Computed values

According to DLPNO-CCSD(T)/CBS//B3LYP-D4 plus ωB97M-V/SMD solvation with no outer waters, NH₂OH binding to [Zn(NH₂OH)(H₂O)₅]²⁺ in water (giving [Zn(NH₂OH)₂(H₂O)₄]²⁺ + H₂O) (ligand, in any protonation state: hydroxylamine) (remark: the same calculation in ωB97M-V/SMD missed its lab check; the method's mean absolute error on like measurements is 9.5 log units; a structure keeps a stray imaginary mode) has a log10 of the binding constant at 25 °C of 1.6.
At the r2SCAN-D4/SMD//B3LYP-D4 with 12 explicit outer waters level, the binding of C₄H₄O₄²⁻ to [Ni(H₂O)₆]²⁺ yielding [Ni(C₄H₄O₄)(H₂O)₅] + H₂O in aqueous solution (ligand, in any protonation state: succinate) (remark: the same calculation in ωB97M-V/SMD missed its lab check; the method's mean absolute error on like measurements is 1.9 log units) shows a log10 of the binding constant at 25 °C of 7.5.
According to ωB97M-V/SMD//B3LYP-D4 with 12 explicit outer waters, the substitution equilibrium [Au(H₂O)₄]³⁺ + Br⁻ ⇄ [AuBr(H₂O)₃]²⁺ + H₂O in aqueous medium (remark: this method missed its lab check; the method's mean absolute error on like measurements is 1.8 log units) has a log10 of the binding constant at 25 °C of 10.8 and a standard Gibbs energy of reaction at 25 °C of -61.4 kJ/mol.
At the ωB97M-V/SMD//B3LYP-D4 with no outer waters level, the aqueous equilibrium [Pb(H2O)6]²⁺ + C6H4O2²⁻ ⇌ [Pb(C6H4O2)(H2O)2] + 4 H2O (ligand, in any protonation state: catecholate) (remark: this method missed its lab check; the method's mean absolute error on like measurements is 8.1 log units) shows a log10 of the binding constant at 25 °C of 30.4 and a standard Gibbs energy of reaction at 25 °C of -173.6 kJ/mol.
At the ωB97M-V/SMD//B3LYP-D4 with no outer waters level, the aqueous equilibrium [Cu(H2O)4]⁺ + C5H7O2⁻ ⇌ [Cu(C5H7O2)(H2O)] + 3 H2O (ligand, in any protonation state: acetylacetonate) (remark: this method missed its lab check; the method's mean absolute error on like measurements is 8.1 log units) shows a log10 of the binding constant at 25 °C of 11.0 and a standard Gibbs energy of reaction at 25 °C of -62.9 kJ/mol.
According to r2SCAN-D4/SMD//B3LYP-D4 with 12 explicit outer waters, the reaction of [Zn(H₂O)₆]²⁺ with C₃H₅NO₂S²⁻ in water to give [Zn(C₃H₅NO₂S)(H₂O)₂] and 4 H₂O (ligand, in any protonation state: L-cysteinate) (remark: the same calculation in ωB97M-V/SMD missed its lab check; the method's mean absolute error on like measurements is 1.9 log units) has a log10 of the binding constant at 25 °C of 13.9.
According to PBE0-D3(BJ)/SMD//B3LYP-D4 with no outer waters, the aqueous-phase ligand exchange [Ga(CH₃N₅)(OH)(H₂O)₄]²⁺ + CH₂N₅⁻ → [Ga(CH₃N₅)₂(OH)₂(H₂O)₂]⁺ + H₂O (ligand, in any protonation state: 5-aminotetrazolate) (remark: the same calculation in ωB97M-V/SMD missed its lab check; the method's mean absolute error on like measurements is 8.8 log units) has a log10 of the binding constant at 25 °C of 10.2.
At the PBE0-D3(BJ)/SMD//B3LYP-D4 with 12 explicit outer waters level, the anation of [BiF₄(H₂O)]⁻ by F⁻ to [BiF₅]²⁻ in aqueous media (leaving group H₂O) (remark: the same calculation in ωB97M-V/SMD missed its lab check; the method's mean absolute error on like measurements is 2.2 log units) shows a log10 of the binding constant at 25 °C of -0.4.
According to PBE0-D3(BJ)/SMD//B3LYP-D4 with no outer waters, the reaction [Au(H₂O)₄]³⁺ + C₆H₅N₃ ⇌ [Au(C₆H₅N₃)(H₂O)₃]³⁺ + H₂O in aqueous solution (ligand, in any protonation state: benzotriazole) (remark: the same calculation in ωB97M-V/SMD missed its lab check; the method's mean absolute error on like measurements is 8.8 log units) has a log10 of the binding constant at 25 °C of 13.8.
According to PBE0-D3(BJ)/SMD//B3LYP-D4 with no outer waters, the reaction [Ru(NH₃)(H₂O)₅]³⁺ + NH₃ ⇌ [Ru(NH₃)₂(H₂O)₄]³⁺ + H₂O in aqueous solution (remark: the same calculation in ωB97M-V/SMD missed its lab check; the method's mean absolute error on like measurements is 8.8 log units) has a log10 of the binding constant at 25 °C of 12.5.
At the r2SCAN-D4/SMD//B3LYP-D4 with 12 explicit outer waters level, the reaction [Cu(H₂O)₄]⁺ + C₅H₈NO₂⁻ ⇌ [Cu(C₅H₈NO₂)(H₂O)] + 3 H₂O in aqueous solution (ligand, in any protonation state: L-prolinate) (remark: the same calculation in ωB97M-V/SMD missed its lab check; the method's mean absolute error on like measurements is 1.9 log units) shows a log10 of the binding constant at 25 °C of 6.6.
According to DLPNO-CCSD(T)/CBS//B3LYP-D4 plus ωB97M-V/SMD solvation with no outer waters, the reaction [Pb(HO₂)(H₂O)₄]⁺ + HO₂⁻ ⇌ [Pb(HO₂)(H₂O₂)(OH)] + 3 H₂O in aqueous solution (ligand, in any protonation state: peroxide) (remark: the same calculation in ωB97M-V/SMD missed its lab check; the method's mean absolute error on like measurements is 9.5 log units) has a log10 of the binding constant at 25 °C of 13.9.
At the ωB97M-V/SMD//B3LYP-D4 with no outer waters level, the reaction of [Zn(H₂O)₆]²⁺ with H₂P₂O₇²⁻ in water to give [Zn(H₂P₂O₇)(H₂O)₄] and 2 H₂O (ligand, in any protonation state: pyrophosphate) (remark: this method missed its lab check; the method's mean absolute error on like measurements is 8.1 log units) shows a log10 of the binding constant at 25 °C of 12.1 and a standard Gibbs energy of reaction at 25 °C of -68.9 kJ/mol.
According to ωB97M-V/SMD//B3LYP-D4 with 12 explicit outer waters plus a DLPNO-CCSD(T) correction found without them, the aqueous equilibrium [Sc(HO2)2(H2O)4]⁺ + HO2⁻ ⇌ [Sc(HO2)3(H2O)3] + H2O (ligand, in any protonation state: peroxide) (remark: the same calculation in ωB97M-V/SMD missed its lab check; the method's mean absolute error on like measurements is 2.3 log units) has a log10 of the binding constant at 25 °C of 3.8.
According to r2SCAN-D4/SMD//B3LYP-D4 with no outer waters, [Ga(H₂O)₆]³⁺(aq) + CHN₄⁻(aq) ⇌ [Ga(CHN₄)(H₂O)₅]²⁺(aq) + H₂O (ligand, in any protonation state: tetrazolate) (remark: the same calculation in ωB97M-V/SMD missed its lab check; the method's mean absolute error on like measurements is 8.8 log units) has a log10 of the binding constant at 25 °C of 9.6.
According to r2SCAN-D4/SMD//B3LYP-D4 with no outer waters, [Ru(C₂O₄)(H₂O)₄]⁺(aq) + C₂O₄²⁻(aq) ⇌ [Ru(C₂O₄)₂(H₂O)₂]⁻(aq) + 2 H₂O (ligand, in any protonation state: oxalate) (remark: the same calculation in ωB97M-V/SMD missed its lab check; the method's mean absolute error on like measurements is 8.8 log units) has a log10 of the binding constant at 25 °C of 21.7.
At the LC-ωPBE-D3(BJ)/SMD//B3LYP-D4 with no outer waters level, the aqueous equilibrium [FeCl(H2O)5]²⁺ + Cl⁻ ⇌ [FeCl2(H2O)4]⁺ + H2O (remark: the same calculation in ωB97M-V/SMD missed its lab check; the method's mean absolute error on like measurements is 8.8 log units) shows a log10 of the binding constant at 25 °C of 12.1.
At the r2SCAN-D4/SMD//B3LYP-D4 with no outer waters level, the aqueous equilibrium [Ag(H2O)5]⁺ + Cl⁻ ⇌ [AgCl(H2O)2] + 3 H2O (remark: the same calculation in ωB97M-V/SMD missed its lab check; the method's mean absolute error on like measurements is 8.8 log units; a structure keeps a stray imaginary mode) shows a log10 of the binding constant at 25 °C of 13.7.
At the ωB97M-V/C-PCM//B3LYP-D4 with no outer waters level, the solution-phase equilibrium C₅H₇O₂⁻ + [Ca(H₂O)₉]²⁺ ⇌ [Ca(C₅H₇O₂)(H₂O)₅]⁺ + 4 H₂O (solvent: water) (ligand, in any protonation state: acetylacetonate) (remark: the same calculation in ωB97M-V/SMD missed its lab check) shows a log10 of the binding constant at 25 °C of 14.5.
At the LC-ωPBE-D3(BJ)/SMD//B3LYP-D4 with no outer waters level, the binding of F⁻ to [CrF₅(H₂O)]²⁻ in water to give [CrF₆]³⁻ and H₂O (remark: the same calculation in ωB97M-V/SMD missed its lab check; the method's mean absolute error on like measurements is 8.8 log units) shows a log10 of the binding constant at 25 °C of 6.3.
At the r2SCAN-D4/SMD//B3LYP-D4 with no outer waters level, the aqueous-phase ligand exchange [Fe(H₂O)₆]²⁺ + CH₂N₅⁻ → [Fe(CH₂N₅)(H₂O)₅]⁺ + H₂O (ligand, in any protonation state: 5-aminotetrazolate) (remark: the same calculation in ωB97M-V/SMD missed its lab check; the method's mean absolute error on like measurements is 8.8 log units) shows a log10 of the binding constant at 25 °C of 5.5.
At the LC-ωPBE-D3(BJ)/SMD//B3LYP-D4 with no outer waters level, the reaction of [Mn(H₂O)₆]²⁺ with C₆H₄O₂²⁻ in water to give [Mn(C₆H₄O₂)(H₂O)₄] and 2 H₂O (ligand, in any protonation state: catecholate) (remark: the same calculation in ωB97M-V/SMD missed its lab check; the method's mean absolute error on like measurements is 8.8 log units) shows a log10 of the binding constant at 25 °C of 23.1.
At the PBE0-D3(BJ)/SMD//B3LYP-D4 with 12 explicit outer waters level, the aqueous ligand substitution [Ga(C₂H₈N₂)(H₂O)₄]³⁺ + C₂H₈N₂ → [Ga(C₂H₈N₂)₂(H₂O)₂]³⁺ + 2 H₂O (ligand, in any protonation state: ethylenediamine) (remark: the same calculation in ωB97M-V/SMD missed its lab check; the method's mean absolute error on like measurements is 2.2 log units; a structure keeps a stray imaginary mode) shows a log10 of the binding constant at 25 °C of 11.1.
According to r2SCAN-D4/SMD//B3LYP-D4 with no outer waters, aqueous complex formation ([Pb(NH₃)(H₂O)₅]^2+ + NH₃ = [Pb(NH₃)₂(H₂O)₂]^2+ + 3 H₂O) (remark: the same calculation in ωB97M-V/SMD missed its lab check; the method's mean absolute error on like measurements is 8.8 log units) has a log10 of the binding constant at 25 °C of 4.7.